| formula | symmetry | theory | result |
|---|---|---|---|
| Ta5In | C2/m | BEEF-vdW | electronic DOS in a window of about ±0.4 eV centered on the Fermi energy 0.865 states/eV per atom |
| CoFe₂Mn₄Ni₃Pd₂ | No. 107 | PBEsol | electronic DOS in a window of about ±0.4 eV centered on the Fermi energy 0.798 states/eV per atom; spin polarization ratio near the Fermi energy -30.54 %; largest single-site spin moment (m_max) 3.610 μB; formation energy referenced to the P4mm phases of Mn₂FePdNi₂ and Mn₂FePdCo₂ -6.062 meV atom⁻¹ |